Formula, Space group, Case, Functional, Remark, Result
gaseous Ni(CH3S)Cp, -, -, PW6B95-D3(BJ)//ωB97X-D3(BJ), "the singlet is spin-contaminated, so the true gap may be twice this", singlet energy relative to the triplet 36.4 kJ/mol
hydroxyl-covered monoclinic HfO2(001) with 7.6 bridged OH groups per nm², -, "band of the Mo-O stretch of O bonded to Mo (one mode per cell) at the reacting site after the step O-H* + MoO2Cl2 → O-MoO2Cl* + HCl, 1.1 nm² cell", rev-vdW-DF2, the product may have lower forms, mean bond length ⟨r⟩ of the stretching bonds 1.702 Å
amorphous 2:1:3 indium-gallium-zinc oxide, -, defect-free, HSE06 on r2SCAN geometries, "such values missed their lab check, which had only other elements; a learned potential made the glass", mean absolute ¹¹⁵In quadrupolar coupling constant C_Q averaged over 7 quenched samples 212 MHz; smallest site-averaged ¹¹⁵In C_Q magnitude among 7 quenched models 191 MHz; ¹¹⁵In ⟨abs(C_Q)⟩ (max over 7 quenched cells) 239 MHz; 1σ spread of the average magnitude of the ¹¹⁵In nuclear quadrupole coupling constant (C_Q) over 7 quenched structures 16 MHz
clean TiO2(110) (rutile), -, "etch step *OH + *OH → *O + H2O(g) (H2O forming from OH and a neighbouring OH; once the site has reacted with 2 HCl), 1.15 nm² cell", HSE06-D3(BJ)//r2SCAN+rVV10, not checked against measurements; other bonds change too; sensitive to the slab's thickness; the initial surface may have a lower form, "reaction energy (to separated products), optimal site found 1.52 eV"
clean Ge(100)-p(2×2) surface with asymmetric dimers, -, "C atom (bonded to 3 H and Si; one of 6 alike) of intact adsorbed SiMe3(NHSiMe3), coverage 0.78 per nm²", HSE06 ΔSCF on r2SCAN+rVV10 geometries, "its lab check passed, but had no case like this", BE(C 1s) relative to E_vac of the surface prior to adsorption (single-line experimental calibration) 289.43 eV
Br2-induced oxidation in water of the In–Sb linkage in an In(OH)2(H2O)–SbH2 cluster representing InSb, -, "3 further explicit waters, etchant at 1 mol/L, multistep oxidation", ωB97M-V/C-PCM//B3LYP-D4, "this method missed its lab check; the metal has fewer neighbors than in many solids, so may react far more easily than its film; the metal may hold too few waters; ωB97M-V's barriers on metals are below measured ones", "Gibbs free energy barrier at 25 °C (largest rise from the reactants or any preceding minimum) 47.8 kJ/mol; log10 k (Eyring, per bond, k in s⁻¹, 25 °C, 1 M etchant) 4.4"
wurtzite GaN, #186, "gallium-site vacancy adjacent to an aluminum-for-gallium substitution, charge -3, C1 symmetry, local vibrational mode: the highest of 5 found about its light atoms, mainly a stretch of N-Al", DFT-r2SCAN, -, mode kinetic energy fraction on N at 1.79 Å from the defect's Al 0.74; mode kinetic energy fraction on the defect Al 0.19
diamond cubic Si, Fd-3m, "Au on Si's site next to interstitial vanadium (V, which isn't a vacancy), net spin 2 μB at charge 0 and 3 μB at charge -1", DFT-r2SCAN, such energies were too low in their lab check, "vertical PL energy, conduction band electron captured by the defect at q = 0 0.12 eV; vertical optical ionization energy, electron to the conduction band, initial charge state -1 0.25 eV; vertical emission energy for recombination of a valence band hole with the defect in charge state -1 0.53 eV; vertical optical transition energy for hole ionization at q = 0 0.65 eV"